Formula, Symmetry, Method, Remark, Result
Hg4S2SeTe, Amm2, r2SCAN meta-GGA, -, volume 29 Å³ per atom
trigonal Ti3V3C2N4, #156, HSE06 hybrid DFT, -, density of states within about 0.4 eV of the Fermi energy 0.324 states/eV per atom
tetragonal Mo3W2Al, #123, BEEF-vdW, -, volume 16 Å³ per atom
rhombohedral ordered Ge0.5Sn0.5S0.5Se0.5, #166, r2SCAN meta-GGA, without LO-TO splitting, maximum zone-center phonon frequency (no LO-TO splitting) 233 cm^-1